| Formula | Space group | Theory | Remark | Mixing energy relative to Ti2NbPd and Ti2NbNi in the P4/mmm structure [meV atom⁻¹] |
|---|---|---|---|---|
| intermetallic Ti6Nb3NiPd2 | Cmmm | optB88-vdW | doubtful: it includes the strain energy of another functional's geometry | 6.789 |